Computed values

According to SCAN, MnMgF6 in P312, #149 has a maximum local spin moment of 2.693 μ_B. According to HSE06+D3, AuCN in P6mm has an absorption edge at α = 10 μm⁻¹ of 3.299 eV, a spectral reflectance at 589 nm of 13.43 %, a n at 589 nm of 2.157, an extinction coefficient k at 589 nm of 0.000, a n at 193 nm of 1.679 and an extinction coefficient k at 193 nm of 0.779. According to HSE06, FeCuSi in Cmcm (at 8 GPa) has a calculated band-gap energy of 0.00 eV. At the r2SCAN level, CdCoFe14 in Cmmm, #65 shows a magnetic moment of 2.45 μ_B/atom. At the r2SCAN+SOC level, Al3Zn5La2 in P-4m2, #115 shows an atomic volume of 19.9 Å³ per atom. At the LDA level, GaY3O6 in Cmc2_1, #36 (P = 10 GPa) shows an electron effective mass m* of 0.49 m_0. At the r2SCAN level, ZnCu3Ni4 in I4/mmm, #139 (-2.4% isotropic strain within the (100) plane) shows a cell length c of 10.95 angstrom, a crystallographic density Dx of 9.495 g/cm3, an average nearest-neighbor distance ⟨dNN⟩ of 2.370 angstrom, a shortest Ni nearest-neighbour distance of 2.361 angstrom, a d_max from Ni to its first coordination shell of 2.446 angstrom and a lattice strain perpendicular to the (100) planes of 1.630 %. At the r2SCAN level, Ni6PdCo in P-6m2, #187 shows a DOS within ~0.2 eV of EF of 1.476 states/eV per atom, a spin polarization around the Fermi energy of -80.52 % and a maximum local spin moment of 2.064 μ_B. According to PET-OMat-S (machine-learned potential), Bi2NiZr6 in P-62m, #189 has a formation energy per atom of -0.36 eV/atom. According to rev-vdW-DF2, Pt2Mo2Se5Te3 in Pm, #6 (same cell size and shape as Hf2Pt2Se5Te3) has a DOS within ~0.4 eV of EF of 0.680 states/eV per atom, a spin polarization around the Fermi energy of 2.08 % and a maximum local spin moment of 0.707 μ_B. According to r2SCAN, BaK2SiSe4 in I-42m, #121 has a formation energy per atom of -1.36 eV/atom. At the HSE06 level, V2MoSi in Ama2 shows a DOS within ~0.2 eV of EF of 0.239 states/eV per atom. At the HSE06 level, Cd5Zn3Na2P2As4 in Fmm2, #42 shows a formation energy per atom of -0.20 eV/atom. At the HSE06 level, AgCsO in I4/mmm, #139 shows an elastic constant C33 of 39.26 GPa, an elastic constant C44 of 5.85 GPa, a Poisson's ratio (Voigt–Reuss–Hill average) of 0.334, a longitudinal wave speed cL in a polycrystal of 2.597 km/s, an isotropic aggregate VS of 1.296 km/s and a θD from elastic constants of 143.0 K. According to r2SCAN+D3(BJ), Mo2TaS3Se3 in Cm, #8 (+1.5% isotropic strain within the (001) plane) has a DOS within ~0.2 eV of EF of 0.315 states/eV per atom, a strain energy Es of 3.051 meV/atom and a mean in-plane normal stress in the tension-positive convention of 1.765 GPa. At the r2SCAN level, Ir2Cd2RbKCl12 in C2, #5 (-1% uniaxial deformation along [100]) shows a lattice parameter along the a axis of 15.35 angstrom, a cell parameter along the b axis of 11.34 angstrom, a cell length c of 6.555 angstrom, a crystallographic density Dx of 3.716 g/cm3, an average nearest-neighbor distance ⟨dNN⟩ of 2.479 angstrom and a shortest Rb nearest-neighbour distance of 3.202 angstrom.